Computed values

Compound, Symmetry, Functional, Total-energy difference E − E_P43212 [meV/atom]
hexagonal-diamond germanium, P63/mmc, PW91, -126.2